Simulation summary

When a surface Ti atom (bonded to 5 N, and to C of the adsorbate; level with the adsorbate-free surface's top heavy atom) beside the adsorbed product of the step CoCp(CO)2 → Co(C5H5)(CO)* + CO* on clean TiN(100) (areal coverage of 0.86 per square nanometer) is calculated with r²SCAN+rVV10 (remark: the product may have lower forms), the shortest bond length Ti-N is 2.12 Å, the longest bond length Ti-N is 2.14 Å and the bond length Ti-C (to the adsorbate) is 2.19 Å.